Computed values

hafnium zirconium nitride (HfZr₃N₄) (P4/mmm), (110) surface plane, t_film = 11.4 Å; mBEEF (remark: doubtful: it includes the strain energy of another functional's geometry); surface energy γ 1.3 J/m²
Zn₂SeTe (R3m); SevenNet-0+D3(BJ) (machine-learned potential); mean atomic volume 25 A^3/atom
TaV5W6, (001) film, about 13 Å thick ({110} on the underlying cubic axes); r2SCAN meta-GGA; electronic DOS in a window of about ±0.2 eV centered on the Fermi energy 0.842 states/eV per atom
barium cerium platinum oxide (Ba₂CePtO₆) (Fm3̄m), barium-site potassium (K_Ba), substitution level 1/6; HSE06 hybrid DFT; theoretical maximum bandgap in the neighbourhood of the Fermi energy 3.053 eV; theoretical energy separation between the highest filled and lowest empty states 0.000 eV